When the (0001) surface plane of intermetallic K4ZnBi2 in R-3m, no. 166 is calculated with r²SCAN+rVV10, the specific surface energy is 0.17 J/m². When the (110) surface plane of palladium boride Pd5B in P21/c, no. 14 is calculated with DFT-r2SCAN, the specific surface energy is 1.59 J/m². We ran DFT-r2SCAN on the (510) surface plane of hafnium nitride Hf5N2 in C2/c, no. 15 and found that its specific surface energy is 2.07 J/m². When the (011) surface plane of lanthanum bismuth oxide La3BiO7 in Cmcm, no. 63 is calculated with r²SCAN+rVV10, the specific surface energy is 0.97 J/m². When the (010) surface of KEr4Ge4 in Pnma is calculated with DFT-r2SCAN, the specific surface energy is 0.67 J/m². We ran r²SCAN+rVV10 on the (100) surface of Zn5Al2S8 in I-4m2 and found that its specific surface energy is 0.67 J/m². When the (11-3) surface plane of strontium calcium titanium oxide Sr3CaTi4O12 in C2, no. 5 is calculated with DFT-r2SCAN, the specific surface energy is 1.23 J/m². When the (011) surface plane of C8N2F4 in P212121, no. 19 is calculated with r²SCAN+rVV10, the specific surface energy is 0.13 J/m². When the (100) surface of BaTa4O6 in P4/mmm is calculated with DFT-r2SCAN, the specific surface energy is 1.55 J/m². We ran DFT-r2SCAN on the (041) surface plane of intermetallic CaBi2 in Cmcm, no. 63 and found that its specific surface energy is 0.48 J/m². When the (10-10) surface plane of intermetallic PaPt2Al in P63/mmc, no. 194 is calculated with DFT-r2SCAN, the specific surface energy is 1.82 J/m². We ran r²SCAN+rVV10 on the (010) surface plane of bismuth indium tantalum oxide BiInTa2O8 in P2/c, no. 13 and found that its specific surface energy is 0.98 J/m².